DFT-HSE06 gives the (10-10) surface of Y3PtAu2In3 [P-62m] (6.6 Å film) a calculated bandgap energy of 0.0 eV.
DFT-PBEsol gives a neutral Sn-site vacancy in tetragonal Fe$_6$AlSn [No. 123] (32-atom cell) a density of electronic states g(E) within roughly 0.4 eV on either side of the Fermi level of 0.870 states/eV per atom, a degree of spin polarisation around E$_F$ of -28.24 %, a net magnetic moment of the simulation cell (spin only) of 50.34 Bohr magnetons and a maximum site-projected spin moment of 2.461 Bohr magnetons.